DFT results

Compound & Symmetry & Theory & Result \\
\hline
monoclinic Ac$_2$P$_3$N$_7$ & No. 15 & r²SCAN & electrons per atom (filled shells, N 2p) 4.2; band centre from the valence band top (filled shells, N 2p) -3.02 eV \\
orthorhombic RuCoMg$_{2}$Ge$_{2}$ & Ibam & r²SCAN & electrons per atom (filled shells, Ge 4p) 3.4; band centre from the Fermi level (filled shells, Ge 4p) -3.52 eV \\
Y3Ni2Ru & P4/mmm & r²SCAN & electrons per atom (filled shells, Y 4d) 2.2; band centre from the Fermi level (filled shells, Y 4d) -2.12 eV; electrons per atom (filled shells, Ni 3d) 8.9; band centre from the Fermi level (filled shells, Ni 3d) -1.74 eV; electrons per atom (filled shells, Ru 4d) 7.5; band centre from the Fermi level (filled shells, Ru 4d) -1.76 eV \\
Nb3Fe8Ga & R3m & r²SCAN & electrons per atom (filled shells, Nb 4d) 4.3; band centre from the Fermi level (filled shells, Nb 4d) -2.56 eV; electrons per atom (filled shells, Fe 3d) 6.8; band centre from the Fermi level (filled shells, Fe 3d) -2.63 eV; electrons per atom (filled shells, Ga 4s) 1.2; band centre from the Fermi level (filled shells, Ga 4s) -7.34 eV \\
Sc2Rh5SiB2 & P4/mbm & r²SCAN & electrons per atom (filled shells, B 2p) 2.5; band centre from the Fermi level (filled shells, B 2p) -4.69 eV \\
Ta3Se2 & Aem2 & r²SCAN+rVV10 & electrons per atom (filled shells, Ta 5d) 4.0; band centre from the valence band top (filled shells, Ta 5d) -2.57 eV; electrons per atom (filled shells, Se 4p) 4.4; band centre from the valence band top (filled shells, Se 4p) -4.30 eV \\
orthorhombic LaCuZr$_2$N$_4$ (lanthanum copper zirconium nitride) & No. 63 & r²SCAN & electrons per atom (filled shells, La 5d) 1.5; band centre from the valence band top (filled shells, La 5d) -3.32 eV; electrons per atom (filled shells, La 4f) 0.3; band centre from the valence band top (filled shells, La 4f) -2.14 eV; electrons per atom (filled shells, Cu 3d) 9.4; band centre from the valence band top (filled shells, Cu 3d) -2.96 eV \\
monoclinic Cs$_6$Au$_2$H$_3$Cl & No. 12 & r²SCAN+rVV10 & electrons per atom (filled shells, Cs 5p) 6.0; band centre from the valence band top (filled shells, Cs 5p) -9.26 eV; electrons per atom (filled shells, Au 5d) 9.9; band centre from the valence band top (filled shells, Au 5d) -2.86 eV; electrons per atom (filled shells, H 1s) 1.6; band centre from the valence band top (filled shells, H 1s) -1.42 eV \\
triclinic Na$_6$Zn(SO$_4$)$_4$·2H$_2$O & No. 2 & r²SCAN & electrons per atom (filled shells, O 2p) 5.0; band centre from the valence band top (filled shells, O 2p) -2.78 eV \\
Sc2Ni3In5 & Cmc21 & r²SCAN & electrons per atom (filled shells, Sc 3d) 1.8; band centre from the Fermi level (filled shells, Sc 3d) -1.75 eV; electrons per atom (filled shells, Ni 3d) 8.9; band centre from the Fermi level (filled shells, Ni 3d) -1.72 eV; electrons per atom (filled shells, In 5s) 1.1; band centre from the Fermi level (filled shells, In 5s) -5.95 eV \\
rhombohedral Nb-Mn-Ni compound Nb$_2$Mn$_3$Ni & No. 166 & r²SCAN & electrons per atom (filled shells, Nb 4d) 4.4; band centre from the Fermi level (filled shells, Nb 4d) -2.02 eV; electrons per atom (filled shells, Mn 3d) 5.7; band centre from the Fermi level (filled shells, Mn 3d) -2.84 eV; electrons per atom (filled shells, Ni 3d) 8.8; band centre from the Fermi level (filled shells, Ni 3d) -2.41 eV \\
monoclinic Ba$_2$Co(PO$_4$)$_2$ & No. 14 & r²SCAN+U & electrons per atom (filled shells, O 2p) 5.2; band centre from the valence band top (filled shells, O 2p) -3.01 eV \\